{"compound": "LiAlSnS4 (lithium aluminum tin sulfide)", "space_group": "I-4, tetragonal", "method": "HSE06", "calculated electronic band gap [eV]": 3.66}
{"compound": "BeCdSSe", "space_group": "Pmm2, orthorhombic", "method": "HSE03", "calculated electronic band gap [eV]": 2.32}
{"compound": "TaTiC2 (tantalum titanium carbide)", "space_group": "P-6m2, hexagonal", "method": "HSE06", "calculated electronic band gap [eV]": 0.00}
{"compound": "MnO (manganese(II) oxide)", "space_group": "Cmc21, orthorhombic", "method": "HSE06", "remark": "doubtful: it relaxed to a cell whose proportions differ from the given one's by over 8%", "calculated electronic band gap [eV]": 1.95, "measured": "MnO (Fm-3m): band gap 3.7 eV"}
{"compound": "Nb4ZnGaC2 (niobium zinc gallium carbide)", "space_group": "P-6m2, hexagonal", "method": "HSE06", "calculated electronic band gap [eV]": 0.00}
{"compound": "Cr2S3Se", "space_group": "P3m1, trigonal", "system": "at 2 GPa", "method": "rVV10", "remark": "doubtful: the gap is so narrow that the bands may be crossed or inverted", "calculated electronic band gap [eV]": 0.06}
{"compound": "KAuS (potassium gold sulfide)", "space_group": "Pnma, orthorhombic", "method": "HSE06", "calculated electronic band gap [eV]": 3.00}
{"compound": "MgZnIn2F6 (magnesium zinc indium fluoride)", "space_group": "Fm-3m, cubic", "method": "HSE06", "calculated electronic band gap [eV]": 3.65}
{"compound": "AuAlS2 (gold aluminum sulfide)", "space_group": "C2/c, monoclinic", "system": "-0.75% biaxial strain in the (001) plane", "method": "DD-r2SCANH", "calculated electronic band gap [eV]": 1.78}
{"compound": "intermetallic Pd6Au2Mg3Cd", "space_group": "I4mm, tetragonal", "system": "on the lattice of Pd6Au2Zn3Cd", "method": "AM05", "calculated electronic band gap [eV]": 0.00}
{"compound": "ZrTaSi (zirconium tantalum silicide)", "space_group": "I4/mmm, tetragonal", "method": "r2SCAN+D3(BJ)", "calculated electronic band gap [eV]": 0.00}
{"compound": "Ga3AlP3Sb", "space_group": "R3m, rhombohedral", "system": "on the lattice of Ga3AlP3As", "method": "HSE06", "calculated electronic band gap [eV]": 0.78}
{"compound": "Rb2TeS2", "space_group": "Cmc21, orthorhombic", "method": "MS2", "calculated electronic band gap [eV]": 1.55}
{"compound": "intermetallic BaLa3", "space_group": "P4/mmm, tetragonal", "method": "LAK", "calculated electronic band gap [eV]": 0.00}
{"compound": "intermetallic Cs4Cu3Ag", "space_group": "Pmm2, orthorhombic", "method": "SCAN+rVV10", "calculated electronic band gap [eV]": 0.00}
{"compound": "Ag2Bi2S3Se", "space_group": "C2, monoclinic", "system": "on the lattice of Ag2Tl2S3Se", "method": "evGW0@r2SCAN", "calculated electronic band gap [eV]": 0.97}